{"compound": "SnAgLi2 (110) surface", "space_group": "F-43m, #216", "system": "thickness t = 7.0 Å", "method": "PBEsol", "N(E) within ~0.2 eV of E_F [states/eV per atom]": 0.444}
{"compound": "NiTiGe2 (100) surface", "space_group": "Pmn21, #31", "system": "thickness t = 5.8 Å", "method": "PBEsol", "work function Φ [eV]": 4.52}
{"compound": "dicalcium silicide (111) surface", "space_group": "Fm-3m, #225", "system": "thickness t = 16.6 Å", "method": "PBE", "remark": "doubtful: it includes the strain energy of another functional's geometry", "surface energy γ [J m⁻²]": 0.50}
{"compound": "ordered IrGe0.5Si0.5", "space_group": "Pmm2, #25", "method": "SevenNet-0 (machine-learned potential)", "volume per atom [A^3/atom]": 14.7}